First-principles data

LiBaSr$_3$B$_3$N$_6$ (space group R$\bar{3}$m) by AM05 -> computed E$_g$^dir 3.135 eV
Na$_2$BeGeAs$_2$ (space group P3m1) by DFT (PBEsol) -> volume per atom 21 Å³/atom
Ru4Ni5 (space group I4/mmm), on the lattice of Fe4Ni5 by MACE-MPA-0 (machine-learned potential) -> elastic stiffness c44 195.3 GPa, ν$_{VRH}$ 0.325, polycrystalline P-wave velocity 7.403 km/s, isotropic aggregate V$_S$ 3.770 km/s, Debye temperature (elastic) 558.3 K
C$_{24}$H$_{28}$N$_2$O$_4$ (space group C2/c) by rVV10 -> computed E$_g$ 1.7 eV
CdAsP (space group C2) by DFT (PBEsol) -> computed E$_g$ 0.0 eV
Zr$_2$Sn$_2$FeCo (space group P42$_1$2) by PBEsol+SOC -> net magnetization 0.2 μ_B/atom
BaCdCu$_2$P$_2$ (space group P$\bar{3}$m1), same cell size and shape as BaMgCu$_2$P$_2$ by HSE06 hybrid DFT -> density of states within about 0.2 eV of the Fermi energy 0.026 states/eV per atom
CaHgGe (space group P6$_3$/mmc) by SCAN (remark: doubtful: it includes the strain energy of another functional's geometry) -> ΔE$_f$ -0.6 eV per atom
CaRuAs (space group P4/nmm) by r2SCAN+D3(BJ) -> lowest q = 0 optical phonon frequency ν$_{opt}$ (minus sign if imaginary) 139.1 cm-1
LuN$_2$ (space group Fm$\bar{3}$m), same cell size and shape as NpN$_2$ by DFT (PBEsol) (remark: doubtful) -> elastic stiffness c11 -16.41 GPa
GeSiC (space group I$\bar{4}$m2), +3% biaxial strain in (001), no Poisson relaxation by GFN1-xTB (tight binding) -> strain-induced change in total energy 24.10 meV atom⁻¹, average in-plane stress (tensile positive) 8.115 GPa
RuPd3Ge2Si2 (space group P4mm), -0.75% biaxial strain in the (001) plane by r2SCAN meta-GGA -> density of states within about 0.2 eV of the Fermi energy 0.178 states/eV per atom, spin polarisation of the electronic states near the Fermi level 18.39 %, maximum atom-resolved spin moment 0.591 Bohr magnetons, strain-induced change in total energy 1.188 meV atom⁻¹, average in-plane stress (tensile positive) -1.738 GPa
NbAg$_4$ (space group I4/m) by DFT (PBEsol) (remark: without LO-TO splitting) -> maximum zone-center phonon frequency (no LO-TO splitting) 186 cm-1
MoO3 (space group P6/mmm) by HSE06 hybrid DFT -> density of states within about 0.2 eV of the Fermi energy 0.117 states/eV per atom
CdPd$_5$Zn$_2$ (space group I4/mmm), same cell size and shape as CdAg$_5$Zn$_2$ by r2SCAN meta-GGA (remark: doubtful) -> density of states within about 0.2 eV of the Fermi energy 0.369 states/eV per atom
Ti4W5 (space group P-3m1) by LDA (VWN) -> density of states within about 0.2 eV of the Fermi energy 1.276 states/eV per atom